Computed values

We ran r2SCAN+rVV10 on a top Ca atom (originally bonded to 5 O) carrying 2 tfac (the surface has 2 H on its O atoms; tfac = trifluoroacetylacetonate) on bare CaO(100) (1.37 nm² cell) and found that its Bader charge of the Ca atom is 1.57 e, its total Bader charge of the ligands is -1.81 e, its outward displacement of the Ca atom is 0.17 Å, its length of the Ca atom's shortest bond to the surface is 2.29 Å and its number of the Ca atom's remaining bonds to the surface is 5.
We ran r²SCAN on the point defect Ca_{Mg} in ordered Mg₀.₅Zn₀.₅O (space group Pmc2₁, No. 26) (ordered phase of the alloy) and found that its Bader charge of the Ca atom (defect charge 0) is 1.53 e.
We ran r2SCAN+rVV10 on the point defect Ca_{As} in As₂Se₃ (arsenic(III) selenide) (space group C2/m, No. 12) (4i Wyckoff site, 6 Se neighbours, mean distance 2.68 Å) and found that its Bader charge of the Ca atom (defect charge -1) is 1.43 e.